When orthorhombic ordered Hf$_{0.75}$Ti$_{0.25}$Au in Fmm2 is calculated with GGA-PBEsol, the E$_{f}$ is -0.47 eV per atom.

We ran r2SCAN+D3(BJ) on tetragonal TaAu$_{4}$ in I4/mmm and found that its E$_{f}$ is -0.07 eV per atom.

As measured, MgMoO4 (C2/m) has a formation enthalpy of -329.9 kcal/mol, or -2.384 eV/atom (298 K). When wolframite-type MgMoO$_{4}$ is calculated with DFT-LDA (remark: doubtful: it includes the strain energy of another functional's geometry), the E$_{f}$ is -2.49 eV per atom.

When hexagonal CsLiMoO$_{4}$ in P6$_{3}$ is calculated with GGA-PBEsol, the E$_{f}$ is -2.20 eV per atom.

When TiAg2 in P6/mmm is calculated with rev-vdW-DF2 (remark: doubtful: it includes the strain energy of another functional's geometry), the E$_{f}$ is 0.08 eV per atom.

When cubic Sc$_{2}$Ir in Fd$\bar{3}$m is calculated with GGA-PBEsol, the E$_{f}$ is -0.74 eV per atom.

We ran HSE06+D3(BJ) on monoclinic AsSb$_{2}$P$_{3}$ in Cm (remark: doubtful: it includes the strain energy of another functional's geometry) and found that its E$_{f}$ is 0.14 eV per atom.

We ran HSE06 hybrid DFT on triclinic Ca$_{4}$Mg$_{6}$ZnIn$_{3}$ in P1 and found that its E$_{f}$ is -0.24 eV per atom.

When cubic Ba$_{4}$SO$_{3}$ in P$\bar{4}$3m is calculated with WC (remark: doubtful: it includes the strain energy of another functional's geometry), the E$_{f}$ is -2.28 eV per atom.

We ran DFT-LDA on hexagonal CaCuAs in P$\bar{6}$2m (remark: doubtful: it includes the strain energy of another functional's geometry) and found that its E$_{f}$ is -0.78 eV per atom.

When Y3NiZn2Al3 in P-62m is calculated with r2SCAN meta-GGA, the E$_{f}$ is -0.59 eV per atom.

When monoclinic Al$_{10}$AsP$_{7}$Sb$_{2}$ in Pm is calculated with PET-OMat-S (machine-learned potential), the E$_{f}$ is -0.27 eV per atom.

We ran HSE06 hybrid DFT on rhombohedral Ti$_{2}$Co$_{3}$Ir$_{3}$ in R$\bar{3}$m and found that its E$_{f}$ is -0.28 eV per atom.

When Pd2InGa in P63/mmc is calculated with GGA-PBEsol, the E$_{f}$ is -0.60 eV per atom.

When monoclinic Ti$_{2}$V$_{4}$MoWSi$_{4}$ in Cm is calculated with AM05 (remark: doubtful: it includes the strain energy of another functional's geometry), the E$_{f}$ is -0.33 eV per atom.

We ran r2SCAN meta-GGA on trigonal LuCuZnAs$_{2}$ in P3m1 and found that its E$_{f}$ is -0.76 eV per atom.